| Compound | System | Method | Remark | Result |
|---|---|---|---|---|
| O-vacancy defect in a-In-Ga-Zn-O of metal composition In:Ga:Zn = 10:1:1 (atomic) | mean over 8 sites with 3 In around the O site, Fermi level at the conduction band minimum, against ½O2 | DFT-HSE06 | a learned potential made the glass; not checked against measurements; some of its traps are shallow in r2SCAN, and may ionise in a larger cell | E^f (q = 0) 3.14 eV |
| Mo(321) with adsorbed Al(CH₃)₃F | - | r2SCAN+rVV10//rev-vdW-DF2 | the same calculation in rev-vdW-DF2 missed its lab check; a bond is so stretched that an adsorbate may be little more than its pieces | E_f (vs. Al(s), CH₄(g), HF(g), H₂(g)) -1.86 eV |
| additional CH on Ir(111) already covered with 7.8 CH/nm² | cell cross-section 1.03 nm^2 | rev-vdW-DF2 | this method missed its lab check on clean surfaces | ΔE_form (ref. CH₄(g) and H₂(g)) 1.04 eV; change in adsorption energy relative to the clean surface (positive = weaker binding) 0.64 eV |
| TaNI₄ adsorbed on the N-terminated (101̄1) surface of ε-TaN | - | r2SCAN+rVV10//rev-vdW-DF2 | the same calculation in rev-vdW-DF2 missed its lab check | E_f (vs. Ta(s), HI(g), NH₃(g), H₂(g)) -9.54 eV |
| an O vacancy in amorphous In-Ga-Zn oxide (In:Ga:Zn = 3:1:1) | mean over 5 sites with 3 In around the O site, Fermi level at the conduction band minimum, against ½O2 | DFT-HSE06 | a learned potential made the glass; not checked against measurements | E^f (q = +2) 2.67 eV |
| RhO(CH2CHCHCH2) adsorbed on Rh(211) | - | RPBE//rev-vdW-DF2 | the same calculation in rev-vdW-DF2 missed its lab check | E_f (vs. Rh(s), CH₄(g), H₂O(g), H₂(g)) 4.58 eV |
| interstitial oxygen in amorphous indium zinc oxide (In:Zn = 1:1) | at a site where it rests at charge 0 as a peroxide ion, with O bonded to Zn at 1.98 Å, Zn at 2.10 Å, In at 2.62 Å, and O bonded to Zn at 2.03 Å, In at 2.11 Å, Fermi level at the conduction band minimum, against ½O2 | DFT-r2SCAN | a learned potential made the glass; not checked against measurements, and a related check on crystals missed; a single hole may be bound too weakly; one site in one model | E^f (q = -1) 0.50 eV |
| SiH2I adsorbed on Cu(111) | - | r2SCAN+rVV10//rev-vdW-DF2 | the same calculation in rev-vdW-DF2 missed its lab check | formation energy relative to SiH₄(g), HI(g) and H₂(g) -2.15 eV |